Simulation summary

triclinic IrSbSe4 in No. 2, temperature: 300; r2SCAN+rVV10; lattice contribution to the thermal conductivity at room temperature, maximized over direction (Boltzmann equation, r2SCAN functional): 4.31 W/(m K); isotope-pure κ_ph at room temperature, averaged over directions (BTE, r2SCAN): 3.01 W/(m K); relative weight of four-phonon processes in the scattering of heat-conducting phonons at room temperature (r2SCAN Boltzmann transport): 5.3 %; phonon mean free path at which the normalized cumulative κ_L reaches 0.5 (BTE with r2SCAN, T = 300 K): 51.7 nm; r2SCAN phonon thermal conductivity in the a direction at room temperature from Boltzmann transport theory: 2.55 W/(m K); phonon thermal conductivity along b at room temperature from r²SCAN Boltzmann transport calculations: 4.31 W/(m K)
delta′-strontium metasilicate; r2SCAN; lattice contribution to the thermal conductivity at room temperature, maximized over direction (Boltzmann equation, r2SCAN functional): 2.50 W/(m K)